{"compound": "ordered Mg₀.₇₅Cd₀.₂₅Se", "space_group": "Pmn2₁", "method": "HSE06", "computed direct gap Eg^dir [eV]": 3.14, "computed band gap in the presence of spin-orbit coupling [eV]": 3.00}
{"compound": "N₃Na₃Tc", "space_group": "P2₁/c", "method": "r2SCAN", "calculated density [g cm⁻³]": 3.34, "energy relative to competing phases [meV/atom]": -35, "cohesive energy [eV/atom]": 3.80}
{"compound": "MnSnI4", "space_group": "C2/m", "method": "r2SCAN+U", "enthalpy of formation [eV/atom]": -0.68}
{"compound": "Ge2TeSe", "space_group": "Cm", "system": "no spin", "method": "r2SCAN", "volume per atom [Å^3/atom]": 25.9}
{"compound": "NTi₃", "space_group": "R3̄c", "method": "LDA", "shear modulus of elasticity [GPa]": 86, "Young modulus [GPa]": 222}
{"compound": "Al₄C₄Zr", "space_group": "P3̄m1", "system": "point defect Fᵢ", "method": "r2SCAN", "binding energy of an extra fluorine atom to the host lattice [eV]": 1.31, "relaxation volume of one F interstitial [Å3]": 7.1, "change in the cell's net magnetic moment due to a single fluorine interstitial [Bohr magnetons]": 0.00}
{"compound": "HfN₂Zn", "space_group": "P3m1", "system": "carriers: electrons", "method": "PBEsol, with HSE06's band energies", "electron mobility μe along the most favorable axis, from full electron–phonon matrix elements [cm² V⁻¹ s⁻¹]": 30, "basal-plane electron mobility (tetragonal, trigonal or hexagonal crystal) [cm² V⁻¹ s⁻¹]": 30, "weighted electron mobility μ(m*_DOS/me)^(3/2) [cm² V⁻¹ s⁻¹]": 160, "electron momentum scattering time [fs]": 12, "thermopower magnitude at an electron density of 10¹⁸ cm⁻³ from the same model [uV/K]": 620, "n-type density-of-states effective mass from HSE06 bands [m₀]": 3.49}
{"compound": "Ni₅SbZn₂", "space_group": "I4/mmm", "method": "r2SCAN", "enthalpy of formation [eV/atom]": -0.16}
{"compound": "Fe₃GaTa₂", "space_group": "P6₃/mmc", "method": "r2SCAN", "volume per atom [Å^3/atom]": 13.6}
{"compound": "CaO₆V₂(201̄) surface", "space_group": "C2/m", "method": "r2SCAN", "anion-site hydrogen adsorption energy ΔE_ads [eV]": -0.43}
{"compound": "cubic SrVO3", "space_group": "Pm-3m", "method": "r2SCAN+U", "largest atom-resolved magnetic moment [Bohr magnetons]": 0.87, "Js [T]": 0.21, "magnitude of the spin polarisation P at the Fermi energy [%]": 100, "ferromagnetic stabilization energy relative to the lowest competing magnetic order [meV per magnetic atom]": 26.5}
{"compound": "HfZr3", "space_group": "P6/mmm", "system": "(11-21) surface", "method": "r2SCAN", "γ_surf [J/m²]": 1.89}
{"compound": "Hf12TiN7", "space_group": "R-3", "system": "interstitial H", "method": "r2SCAN", "binding energy of an extra hydrogen atom to the host lattice [eV]": 0.56, "relaxation volume of one H interstitial [Å3]": 1.8, "change in the cell's net magnetic moment due to a single hydrogen interstitial [Bohr magnetons]": 0.00}
{"compound": "pyrochlore O₇Sn₂Tb₂(111) surface", "method": "r2SCAN", "γ_surf [J/m²]": 1.39}
{"compound": "MgZrN2", "space_group": "P3m1", "system": "(10-12) surface", "method": "r2SCAN", "γ_surf [J/m²]": 1.54}
{"compound": "K3InP2", "space_group": "Ibam", "experimental value": "density = 2.58 g/cm³ (orthorhombic, X-ray density)", "method": "HSE06", "computed direct gap Eg^dir [eV]": 1.53, "computed band gap in the presence of spin-orbit coupling [eV]": 1.51, "calculated density [g cm⁻³]": 2.57, "energy relative to competing phases [meV/atom]": -28}
{"compound": "O₂Zr", "space_group": "P4₂/nmc", "experimental value": "O2Zr (phase not stated): bulk modulus = 212 GPa", "method": "r2SCAN, Reuss's bound at 300 K", "Reuss bulk modulus KR at room temperature (r2SCAN) [GPa]": 169.0}
{"compound": "Cu₃Th", "space_group": "P6₃/mmc", "method": "r2SCAN", "enthalpy of formation [eV/atom]": -0.09}
{"compound": "Ga₂Hg₄MnTe₈", "space_group": "I4̄m2", "method": "r2SCAN+rVV10", "elongation ratio of the Wulff shape": 1, "flatness of the equilibrium crystal shape": 1.039, "dominant facet family's share of the equilibrium crystal shape (ECS) area [%]": 57, "weighted surface energy γ̄ (Wulff shape) [J/m²]": 0.31, "energy of formation of a 5 nm nanocrystal [eV/atom]": -0.209, "degree of sphericity of the equilibrium crystal habit": 0.93}
{"compound": "HgZn2Se3", "space_group": "Cc", "system": "(010) surface", "method": "r2SCAN", "ionization potential [eV]": 5.81}
{"compound": "Cl₇RhSe₂(102̄) surface", "space_group": "P2₁/c", "method": "r2SCAN+rVV10", "remark": "perhaps lowered by a distortion", "γ_surf [J/m²]": 0.14}
{"compound": "GeSc₃Se₂(103) surface", "space_group": "Immm", "method": "r2SCAN+rVV10", "vacuum work function [eV]": 3.44}
{"compound": "PtYZn(101) surface", "space_group": "Pnma", "method": "r2SCAN", "γ_surf [J/m²]": 1.28}
{"compound": "YCoGe", "space_group": "P4/nmm", "system": "(001) surface, no spin", "method": "r2SCAN", "γ_surf [J/m²]": 0.70}
{"compound": "RuAl4", "space_group": "P-421c", "method": "r2SCAN", "net spin moment [Bohr magnetons per atom]": 0.00}
{"compound": "zinc blende AsIn", "method": "r2SCAN+rVV10", "formation energy E_f of the most favorable swap defect between two different elements [eV]": 2.57}
{"compound": "Hf₂N₄Zr₃(401̄) surface", "space_group": "C2/m", "method": "r2SCAN", "γ_surf [J/m²]": 1.67}
{"compound": "CrB-type SiZr", "system": "Cr in dilute solid solution", "method": "r2SCAN", "Cr solution energy E_sol [eV]": 0.71, "solution energy of Cr at the solubility limit [eV]": 1.18, "Cr impurity relaxation volume Ω_rel [Å3]": -4.4, "binding energy between a vacancy and a solute Cr atom [eV]": 0.23}
{"compound": "GaLaSe₂", "space_group": "Pm", "method": "HSE06+D3", "net spin moment [Bohr magnetons per atom]": 0.00}
{"compound": "AgNa₂P(310) surface", "space_group": "Cmcm", "method": "r2SCAN+rVV10", "γ_surf [J/m²]": 0.71}
{"compound": "Zr3NiO", "space_group": "Cmcm", "method": "r2SCAN+rVV10, for its lowest face", "E_surf [J/m²]": 1.81, "Φ [eV]": 3.61}
{"compound": "HoPd₂Si", "space_group": "Pnma", "method": "r2SCAN", "B0 [GPa]": 140}